- hydrogenated amorphous silicon carbonitride (SiCN:H) with 39% H (modelled as Si36N22C28H54), reaction Si-H + HBr → Si-Br + H2 of one molecule with one Si-H bond, at one 1.5 Å bond picked as typical, with the attacked Si bonded to 1 H, 1 N and 2 C, and the leaving H to 1 Si: PBE0-D3(BJ) on r2SCAN+rVV10 geometries (remark: not checked against measurements; the glass is a bond-switching model) energy of the molecule beside the bond before it reacts (relative to the free gas and the empty glass) -0.54 eV
- carbon-doped oxide (SiCOH) with two CH3 for every three Si (amorphous Si27C18O45H54 model), reaction Si-O + HCl → Si-Cl + H-O of one molecule with one Si-O bond, at one 1.62 Å bond picked as typical, with the attacked Si bonded to 4 O, and the leaving O to 2 Si at an angle of 139° to the bond: r2SCAN on r2SCAN+rVV10 geometries (remark: not checked against measurements; the glass is a bond-switching model) energy of the molecule beside the bond before it reacts (relative to the free gas and the empty glass) -0.19 eV
- amorphous Si28B6P4O75 (BPSG, 3 B : 2 P : 14 Si), reaction B-O + H2 → B-H + H-O of one molecule with one B-O bond, at one 1.35 Å bond picked for a low transition state, with the attacked B bonded to 3 O, and the leaving O to 1 B and 1 Si at an angle of 134° to the bond: r2SCAN on r2SCAN+rVV10 geometries (remark: not checked against measurements; the glass is a bond-switching model) energy of the molecule beside the bond before it reacts (relative to the free gas and the empty glass) 0.24 eV
- hydrogenated amorphous silicon carbide (SiC:H) with 42% H (modelled as Si40C44H60), reaction Si-Si + HF → Si-F + H-Si of one molecule with one Si-Si bond, at one 2.4 Å bond picked for a low transition state, with the attacked Si bonded to 3 C and 1 Si, and the leaving Si to 3 C and 1 Si at angles of 96°, 101° and 118° to the bond: rev-vdW-DF2 on r2SCAN+rVV10 geometries (remark: not checked against measurements; the glass is a bond-switching model) energy of the molecule beside the bond before it reacts (relative to the free gas and the empty glass) -0.37 eV
- amorphous phase of SiO2, reaction Si-O + NH3 → Si-NH2 + H-O of one molecule with one Si-O bond, at one 1.65 Å bond picked for a low transition state and for a low product, with the attacked Si bonded to 4 O, and the leaving O to 2 Si at an angle of 157° to the bond: r2SCAN+rVV10 (remark: not checked against measurements; a learned potential made the glass) energy of the molecule beside the bond before it reacts (relative to the free gas and the empty glass) -0.33 eV